Computed values

When the transformation of HF plus SiH2F(SiH3) into SiHF2(SiH3) plus H2 under aqueous conditions (1 M undissociated species in pure water, implicit solvent only) is calculated with ωB97M-V/SMD//B3LYP-D4 (remark: checked against only a few measurements; the continuum hydrates HF too weakly), the reaction Gibbs energy ΔrG at 25 °C is -108.3 kJ mol⁻¹ and the electronic reaction energy is -105.1 kJ mol⁻¹. We ran ωB97M-V/SMD//B3LYP-D4 on the transformation of HF plus Si(OH)2(CH2OH)(OSiH3) into SiF(OH)2(CH2OH) plus SiH3(OH) under aqueous conditions (1 M undissociated species in pure water, implicit solvent only) (remark: checked against only a few measurements; the continuum hydrates HF too weakly) and found that its reaction Gibbs energy ΔrG at 25 °C is -31.3 kJ mol⁻¹ and its electronic reaction energy is -23.6 kJ mol⁻¹. When the aqueous reaction CH3C(O)OOH + Si(OH)3(Si(GeH3)3) → CH3COOH + Si(OH)3(OSi(GeH3)3) (1 M undissociated species in pure water, implicit solvent only) is calculated with PBE0-D3(BJ)/SMD//B3LYP-D4 (remark: checked against only a few measurements), the reaction Gibbs energy ΔrG at 25 °C is -490.7 kJ mol⁻¹. We ran ωB97M-V/SMD//B3LYP-D4 on the transformation of NH2OH plus SiH3(GeH3) into GeH3(ONH2) plus SiH4 under aqueous conditions (1 M undissociated species in pure water, implicit solvent only) (remark: checked against only a few measurements) and found that its reaction Gibbs energy ΔrG at 25 °C is -3.6 kJ mol⁻¹ and its electronic reaction energy is 1.9 kJ mol⁻¹. We ran LC-ωPBE-D3(BJ)/SMD//B3LYP-D4 on the reaction of [SiH2(OH)(BH3)]⁻ with HOCl in water to give [SiH2(OH)(OBH3)]⁻ and HCl (1 M undissociated species in pure water, implicit solvent only) (remark: checked against only a few measurements; continuum solvation is poor at so high a charge) and found that its reaction Gibbs energy ΔrG at 25 °C is -388.1 kJ mol⁻¹. We ran PBE0-D3(BJ)/SMD//B3LYP-D4 on the aqueous reaction HF + Si(NH2)(SiH3)2(NHSiH3) → SiH3(NH2) + SiF(NH2)(SiH3)2 (undissociated molecules at 1 mol/L in pure water, no explicit solvent) (remark: checked against only a few measurements; the continuum hydrates HF too weakly) and found that its reaction Gibbs energy ΔrG at 25 °C is -68.1 kJ mol⁻¹. When the transformation of Si(OH)(NH2)3 plus H2O2 into NH3 plus Si(OH)(NH2)2(OOH) under aqueous conditions (1 M undissociated species in pure water, implicit solvent only) is calculated with ωB97M-V/C-PCM//B3LYP-D4 (remark: checked against only a few measurements), the reaction Gibbs energy ΔrG at 25 °C is -36.9 kJ mol⁻¹. We ran PBE0-D3(BJ)/SMD//B3LYP-D4 on the aqueous reaction H6F2O4Si4 (SMILES F[Si]1(F)O[SiH2]O[SiH2]O[SiH2]O1) + H3PO4 → SiF2(OP(O)(OH)2)(OSiH2OSiH2OSiH2OH) (1 M undissociated species in pure water, implicit solvent only) (remark: checked against only a few measurements) and found that its reaction Gibbs energy ΔrG at 25 °C is 32.3 kJ mol⁻¹. We ran r2SCAN-D4/SMD//B3LYP-D4 on the transformation of Br2 plus AlCl2(SbH2)(H2O) into SbH2Br plus AlBrCl2(H2O) under aqueous conditions (1 M undissociated species in pure water, implicit solvent only) (remark: checked against only a few measurements) and found that its reaction Gibbs energy ΔrG at 25 °C is -298.0 kJ mol⁻¹. We ran DLPNO-CCSD(T)/CBS//B3LYP-D4 plus ωB97M-V/SMD solvation on the transformation of Si(NH2)2(NHSiH3)2 plus H2O2 into SiH3(NH2) plus Si(NH2)2(OOH)(NHSiH3) under aqueous conditions (1 M undissociated species in pure water, implicit solvent only) (remark: checked against only a few measurements) and found that its reaction Gibbs energy ΔrG at 25 °C is -22.9 kJ mol⁻¹. We ran PBE0-D3(BJ)/SMD//B3LYP-D4 on the aqueous reaction NH2OH + H16OSi10 (SMILES O[SiH]1[SiH]2[SiH2][SiH]3[SiH2][SiH]([SiH2]2)[SiH2][SiH]1[SiH2]3) → H19NO2Si10 (SMILES NO[SiH](O)[SiH]1[SiH2][SiH]2[SiH2][SiH2][SiH2][SiH]([SiH2]2)[SiH2]1) (undissociated molecules at 1 mol/L in pure water, no explicit solvent) (remark: checked against only a few measurements) and found that its reaction Gibbs energy ΔrG at 25 °C is -30.7 kJ mol⁻¹. When the transformation of NH2OH plus SiH(OH)(SiH3)2 into SiH(OH)(ONH2)(SiH3) plus SiH4 under aqueous conditions (1 M undissociated species in pure water, implicit solvent only) is calculated with PBE0-D3(BJ)/SMD//B3LYP-D4 (remark: checked against only a few measurements), the reaction Gibbs energy ΔrG at 25 °C is -77.9 kJ mol⁻¹. When the transformation of Si(OH)2(CH3)(OSiH3) plus H2O2 into Si(OH)2(OCH3)(OSiH3) plus H2O under aqueous conditions (1 M undissociated species in pure water, implicit solvent only) is calculated with r2SCAN-D4/SMD//B3LYP-D4 (remark: checked against only a few measurements), the reaction Gibbs energy ΔrG at 25 °C is -323.4 kJ mol⁻¹. We ran ωB97M-V/C-PCM//B3LYP-D4 on the transformation of H2O2 plus Si(OSiH3)3(NHSiH3) into SiH3(NH2) plus Si(OOH)(OSiH3)3 under aqueous conditions (1 M undissociated species in pure water, implicit solvent only) (remark: checked against only a few measurements) and found that its reaction Gibbs energy ΔrG at 25 °C is -15.0 kJ mol⁻¹.